DFT results

[EAM (force field)] orthorhombic FeCo5Pt6 in Cmmm, No. 65: atomic volume = 12.9 Å³ per atom